DFT results

Within DD-RSH-CAM, P on O's site in Si2ON2 (Cmc21) is found to have a distance from the P atom to its nearest neighbour, Si (charge 0) of 2.16 Å, a displacement of the P atom from the lattice site (charge 0) of 0.95 Å, a distance from the P atom to its nearest neighbour, Si (charge -1) of 2.10 Å and a displacement of the P atom from the lattice site (charge -1) of 0.99 Å.